Calculated properties

Crystal & Symmetry & Method & Result & measured \\
\hline
RbK7GaSn & P3m1 & r²SCAN & largest atomic moment 0.07 μB; magnetisation 0.01 T; size of the spin polarisation at Fermi level 0.0 % & - \\
Y$_{2}$Se$_{2}$S & Immm & r2SCAN+rVV10 & magnetic moment 0.00 μB/atom & - \\
CsKCd$_{3}$O$_{4}$ & Cm & r2SCAN, of the electrons alone, at long wavelengths & refractive index 2.109; birefringence 0.150 & - \\
KTaMoO$_{6}$ & Cmm2 & LDA & density 5.87 g/cm³ & - \\
Na2Ge2O5 & P21/c & r²SCAN & density 3.55 g/cm³; energy above competing phases 17 meV/atom; cohesive energy 4.58 eV/atom & - \\
LiBaVO4 & Cc & r²SCAN & formation energy -2.89 eV/atom & - \\
Nb$_{3}$TeBr$_{7}$ & P3m1 & r2SCAN with spin-orbit coupling & share of the conduction edge's spins on one axis in r2SCAN 77 %; spin splitting at the conduction edge in r2SCAN 4 meV; share of the valence edge's spins on one axis in r2SCAN 64 %; spin splitting at the valence edge in r2SCAN 4 meV; linear coefficient of the conduction edge's spin splitting in r2SCAN 0.05 eV Å & - \\
Cs2AuN3 & P4/mbm & r2SCAN+rVV10 & density 5.30 g/cm³; energy above competing phases 23 meV/atom; cohesive energy 3.56 eV/atom & - \\
Na2PdC2 & P-3m1 & a learned potential, Reuss's bound at 300 K, on a structure that the potential relaxed and DFT didn't & Reuss bulk modulus at 300 K by a learned potential 31.4 GPa & - \\
AlSeBr & Pnma & r2SCAN+rVV10 & volume 27.5 Å³/atom & - \\
KLiNb$_{2}$O$_{6}$ & R3 & r²SCAN & formation energy -2.73 eV/atom & - \\
SbBO$_{4}$ & I4$_{1}$/amd & HSE & calculated band gap 3.53 eV & - \\
BaGa2AsH2 & Cm & G0W0 with spin-orbit coupling & calculated band gap 1.24 eV & - \\
Li$_{2}$Cu$_{3}$Al & P$\bar{6}$2m & r²SCAN & density 5.12 g/cm³; cohesive energy 3.12 eV/atom; states at Fermi level 0.302 per eV per atom & - \\
Li$_{2}$Mg$_{2}$HgCd$_{5}$ & Amm2 & r²SCAN & magnetic moment 0.00 μB/atom & - \\
SrBiO$_{2}$Cl & Cmcm & r²SCAN & static dielectric constant 13.9 & - \\
insizwaite (PtBi$_{2}$) & - & r2SCAN+rVV10 & density 13.34 g/cm³; energy above competing phases 7 meV/atom; cohesive energy 4.01 eV/atom; states at Fermi level 0.27 per eV per atom & density 13.526 g/cm³ (pyrite, 298 K) \\
MgTeCl$_{6}$ & P$\bar{3}$1m & r2SCAN+rVV10 & density 2.83 g/cm³; energy above competing phases 6 meV/atom; cohesive energy 2.86 eV/atom & - \\
PaOsSn & P$\bar{6}$2m & r²SCAN & formation energy -0.45 eV/atom & - \\
SrPtN & P4$_{2}$/mmc & r2SCAN, for the best-conducting or the mean polarisation & energy of the lowest plasmon for the best-conducting or the mean polarisation 12.99 eV & - \\
KCuZrS3 & Cmcm & an independent-particle absorption spectrum (r2SCAN, shifted to HSE06's gap) & electronic permittivity by independent particles 6.90; long-wave birefringence by independent particles 0.427; long-wave refractive index by independent particles 2.63; spread of the onset of absorption between polarisations 0.74 eV; calculated height of the onset of absorption above the band gap 0.05 eV & - \\
Mg$_{2}$PbP$_{2}$ & P6$_{3}$/mmc & r²SCAN & magnetic moment 0.00 μB/atom & - \\
Ac$_{2}$Th$_{2}$O$_{6}$Te & Cmcm & r²SCAN & calculated band gap 2.63 eV & - \\
LiBa$_{4}$Sb$_{3}$O$_{12}$ & Im$\bar{3}$m & Boltzmann equation in r2SCAN & mean lattice thermal conductivity in r2SCAN at 300 K 2.29 W/(m K) & - \\
Ag$_{3}$PSe$_{4}$ & Pmn2$_{1}$ & r²SCAN & magnetic moment 0.00 μB/atom & - \\
CaMgGaP$_{2}$ & R$\bar{3}$m & r2SCAN+rVV10 & magnetic moment 0.00 μB/atom & - \\
Ni3InN & Pm-3m & PET-OMAD, Reuss's bound at 300 K (on a structure that the potential relaxed and DFT didn't) & Reuss bulk modulus at 300 K by a learned potential 183 GPa & - \\
calcite-type FeBO$_{3}$ & - & r2SCAN+U & formation energy -2.19 eV/atom & - \\
Zr$_{3}$Cu$_{4}$Ge$_{2}$ & P$\bar{6}$2m & r²SCAN & formation energy -0.53 eV/atom & - \\
Na3Li2Bi4 & I4/mmm & GGA-PBE & formation energy -0.36 eV/atom & - \\
MgS$_{2}$ & P$\bar{4}$2$_{1}$m & r²SCAN & calculated least direct gap 2.26 eV & - \\
CdZrO$_{3}$ & Pnma & r2SCAN+rVV10 & calculated band gap 3.23 eV & - \\